Calculated properties

Compound, Space group, Case, Functional, Surface energy γ of the (017) face with its energetically favored termination [J/m2], Work function Φ of the (017) surface (lowest-energy termination) [eV]
trigonal Sn2V2Ti7C8, No. 164, face: (0 1 7), r2SCAN, 1.40, 4.26